DFT results

Crystal	Space group	System	Method	Remark	Result
Sr2Au4InGa3	P-4m2, No. 115	neutral Au vacancy defect (site 3 of 3), 30-atom cell	MS1	-	density of states within about 0.4 eV of the Fermi level 0.440 states/eV per atom
V2Ta3Nb2C7	R3m, No. 160	-	r2SCAN	-	density of states within about 0.4 eV of the Fermi level 0.382 states/eV per atom
TaMoSe2Te2	P3m1, No. 156	neutral Mo vacancy defect (next to 3 Se and 3 Te), 36-atom cell	SCAN+rVV10	-	density of states within about 0.4 eV of the Fermi level 0.484 states/eV per atom; spin polarisation near the Fermi level 12.93 %
TiTa2NbCo8	Pmm2	neutral Co-on-Ta antisite (next to 12 Co, 2 Nb and 2 Ta), 24-atom cell	HSE06	-	density of states within about 0.4 eV of the Fermi level 0.522 states/eV per atom; spin polarisation near the Fermi level 17.74 %; net spin moment of the cell 33.16 μB; largest spin moment on one atom 2.168 μB
Co5Ni2Ga	Amm2, No. 38	-	SOGGA11	-	density of states within about 0.4 eV of the Fermi level 1.184 states/eV per atom; spin polarisation near the Fermi level -50.18 %; largest spin moment on one atom 1.592 μB
Ni2Au2In	C2/c, No. 15	Pb incorporated on the In sublattice, 1 in 6	r2SCAN	-	density of states within about 0.4 eV of the Fermi level 0.627 states/eV per atom
GeSi6C	Pmm2, No. 25	As incorporated on the Si sublattice (site 1 of 6), 1 in 48	r2SCAN	-	density of states within about 0.4 eV of the Fermi level 0.095 states/eV per atom
Nb4NiInC2	P-6m2, No. 187	neutral interstitial O, 32-atom cell	r2SCAN+rVV10	-	density of states within about 0.4 eV of the Fermi level 0.478 states/eV per atom
Zr2AuB2	Cmmm, No. 65	Sc incorporated on the Zr sublattice, 1 in 12	HSE06	-	density of states within about 0.4 eV of the Fermi level 0.387 states/eV per atom
Ti2MnPd9	P4/mmm	Mg substituting for Mn, 1 in 4	r2SCAN+rVV10	-	density of states within about 0.4 eV of the Fermi level 0.534 states/eV per atom; spin polarisation near the Fermi level 3.94 %; net spin moment of the cell 13.07 μB; largest spin moment on one atom 4.291 μB
CaLaGeSn	C2	-	PBEsol	-	density of states within about 0.4 eV of the Fermi level 0.604 states/eV per atom
ScPt7	Fm-3m, No. 225	neutral Pt vacancy defect (next to 10 Pt and 2 Sc), 32-atom cell	HSE06	-	density of states within about 0.4 eV of the Fermi level 0.702 states/eV per atom
SrPdCuGe2	I-4m2, No. 119	-	LDA	-	density of states within about 0.4 eV of the Fermi level 0.449 states/eV per atom
purple plague (AuAl2)	-	Ag incorporated on the Al sublattice, 1 in 32	r2SCAN+SOC	doubtful	density of states within about 0.4 eV of the Fermi level 0.313 states/eV per atom
Zr3TiTe8	C2/m, No. 12	neutral interstitial F, 24-atom cell	HSE06+D3(BJ)	-	density of states within about 0.4 eV of the Fermi level 0.190 states/eV per atom
Mg4CuGa	I422, No. 97	-	TM	-	density of states within about 0.4 eV of the Fermi level 0.373 states/eV per atom
Si7C3	Cm, No. 8	Sb incorporated on the Si sublattice (site 4 of 7), 1 in 21	r2SCAN+D3(BJ)-ATM	-	density of states within about 0.4 eV of the Fermi level 0.115 states/eV per atom
Th3P4-type La3Se4	-	I incorporated on the Se sublattice, 1 in 16	r2SCAN+SOC	-	density of states within about 0.4 eV of the Fermi level 0.711 states/eV per atom
Ti2MnSe6	C2/m	V substituting for Ti, 1 in 6	r2SCAN	-	density of states within about 0.4 eV of the Fermi level 0.286 states/eV per atom; spin polarisation near the Fermi level 49.55 %; net spin moment of the cell 10.39 μB; largest spin moment on one atom 3.311 μB
Y3NiIn2Ga3	P31m, No. 157	Cd incorporated on the Ga sublattice, 1 in 9	HISS	-	density of states within about 0.4 eV of the Fermi level 0.267 states/eV per atom
Fe4CoNi3B4	Amm2	neutral Ni-on-Fe antisite (next to 4 B, 1 Co, 3 Fe and 7 Ni), 36-atom cell	HSE06	-	density of states within about 0.4 eV of the Fermi level 0.286 states/eV per atom; spin polarisation near the Fermi level -30.59 %; net spin moment of the cell 35.21 μB; largest spin moment on one atom 2.904 μB
TiTaW4	Cmmm, No. 65	vanadium incorporated on the Ti sublattice, 1 in 6	HSE03	-	density of states within about 0.4 eV of the Fermi level 0.609 states/eV per atom
In3GaN2As2	Amm2, No. 38	neutral As vacancy defect, 32-atom cell	PBEsol	-	density of states within about 0.4 eV of the Fermi level 0.164 states/eV per atom
AuCu2InSn4	P-3m1, No. 164	Pd incorporated on the Cu sublattice, 1 in 8	r2SCAN	-	density of states within about 0.4 eV of the Fermi level 0.404 states/eV per atom
IrSn	P-3m1	Ru substituting for Ir, 1 in 18	HSE06	-	density of states within about 0.4 eV of the Fermi level 0.313 states/eV per atom
Au4Cu3In	C2/m, No. 12	neutral Cu vacancy defect (next to 8 Au and 4 Cu), 32-atom cell	PBEsol	doubtful: it relaxed to a cell whose proportions differ from the given one's by over 8%	density of states within about 0.4 eV of the Fermi level 0.305 states/eV per atom
V2MoCr	Fm-3m, No. 225	-	HSE06	-	density of states within about 0.4 eV of the Fermi level 0.782 states/eV per atom
Zr2TiMoC4	C2/m, No. 12	neutral Ti vacancy defect, 32-atom cell	HSE06	-	density of states within about 0.4 eV of the Fermi level 0.184 states/eV per atom
Sc2CuSe	P2_1/m, No. 11	N incorporated on the Se sublattice, 1 in 8	LDA	-	density of states within about 0.4 eV of the Fermi level 0.721 states/eV per atom
Y3Ru3Zn8	C2/m	neutral Y vacancy (12-fold site), 28-atom cell	PBEsol	-	density of states within about 0.4 eV of the Fermi level 0.631 states/eV per atom
CaZnSn	F-43m, No. 216	-	r2SCAN	-	density of states within about 0.4 eV of the Fermi level 0.103 states/eV per atom
orthorhombic RuB2	-	Lu incorporated on the Ru sublattice, 1 in 8	PBEsol	-	density of states within about 0.4 eV of the Fermi level 0.282 states/eV per atom